Task: estimate the DFT (r2SCAN) result for PmBO3 (space group #62).
Answer: energy of formation -3.3 eV/atom

Q: What does DFT (r2SCAN) give for Ca2Sb2O5 (space group #11)?
A: The energy of formation is -2.2 eV/atom.

Q: What does DFT (r2SCAN) give for CsAlSi3As4 (space group P2)?
A: The energy of formation is -0.4 eV/atom.

Q: What does r²SCAN+U give for MnGa(PO4)2 (space group P-1)?
A: The energy of formation is -2.4 eV/atom.

Task: estimate the r²SCAN+rVV10 result for Cs3BC7 (space group C2221).
Answer: energy of formation -0.1 eV/atom

Q: What does DFT (r2SCAN) give for SrZrTeO6 (space group #149)?
A: The energy of formation is -2.5 eV/atom.

Task: estimate the hybrid DFT (HSE06) result for SrFe7Sc15InS32 (space group #8).
Answer: energy of formation -1.8 eV/atom

Q: What does DFT (r2SCAN) give for Sr7GeN6 (space group #60)?
A: The energy of formation is -0.8 eV/atom.